compound  symmetry  system  theory  result
Ti4AlC2  Cmcm  -  r2SCAN meta-GGA  bulk modulus B 169 GPa
G-phase Zr₆Co₁₆Ge₇  -  (110) surface  r2SCAN meta-GGA  specific surface energy 2.1 J/m²
neodymium aluminum germanide NdAlGe  I4₁md, tetragonal  -  Meep, on r2SCAN  photomask dense-line image contrast 92.3 %; mask ΔBF between two pitches 12.2 nm
scandium magnesium oxide Sc₃MgO  Pm3̄m, cubic  -  DFT (PBEsol)  electron-phonon resistivity at 300 K 24 μΩ·cm